Simulation summary

Crystal; Case; Theory; Remark; Result
chlorinated monoclinic HfO2(-111) with 2.3 terminal and 6.9 bridging Cl per nm²; recoil ejection of O from the surface, 50° off-normal (outward) kick at a random open azimuth to the O with 3 O-Hf bonds to the surface, height 2.20 Å below the highest atom, 14.02 eV, one trajectory, 1.31 nm² cell, 0 K; r2SCAN molecular dynamics; may be off, as the trajectory didn't conserve energy well; "restoring force F acting on the recoiling O atom at 91.66 fs 1.53 eV/Å; restoring force F acting on the recoiling O atom at 111.91 fs -0.26 eV/Å; restoring force F acting on the recoiling O atom at 131.94 fs 0.01 eV/Å; restoring force F acting on the recoiling O atom at 152.13 fs 0.05 eV/Å"
surface obtained by adding 9.1 O atoms per nm² to bare Cu(111); recoil ejection of O from the surface, O atom 1.45 Å below the topmost atom, with 4 O-Cu bonds to the surface, 7.426 eV recoil along the outward surface normal, 0.66 nm² cell, 0 K, single trajectory; r2SCAN molecular dynamics; -; "restoring force F acting on the recoiling O atom at 57.93 fs 0.56 eV/Å; restoring force F acting on the recoiling O atom at 70.76 fs 0.33 eV/Å; restoring force F acting on the recoiling O atom at 86.72 fs 0.07 eV/Å"